Calculated properties

compound; case; theory; remark; result
amorphous InGaZnO₄ quenched at 3 K/ps; O atom (bonded to 2 Ga and 1 Zn at 1.86 to 2.00 Å), defect-free, quenched sample 3; r²SCAN with semicore states; "such values missed their lab check; a learned potential made the glass"; ¹⁷O quadrupole coupling C_Q (eQV_zz/h) 3.19 MHz
splitting of adsorbed cyclo[CH(SiCl₂)CHCHCHCH] into surface-bound Cp and SiCl₂ fragments on the RhSi(011) slab terminated by silicon (MnP-type phase, cell edges b < a < c); -; harmonic transition-state theory on r²SCAN+rVV10//rev-vdW-DF2; the same calculation in rev-vdW-DF2 missed its lab check on barriers; "log10 k_f(200 °C) in s⁻¹ 2.2; log10 k_f(300 °C) in s⁻¹ 4.3; log10 k_f(400 °C) in s⁻¹ 5.7; log10 of the site-normalized backward rate constant in s⁻¹ at unit coverages, 300 °C 8.9"